Simulation summary

| Formula | Space group | Functional | Minimum vertical band gap from one-shot GW with spin-orbit coupling [eV] | Computed energy difference between the lowest direct and fundamental quasiparticle gaps (G₀W₀ including spin–orbit coupling) [eV] |
|---|---|---|---|---|
| monoclinic K$_{2}$(OH)Br | P2$_{1}$/m | G0W0 from r²SCAN (with r²SCAN's spin-orbit coupling added) | 6.81 | 0.00 |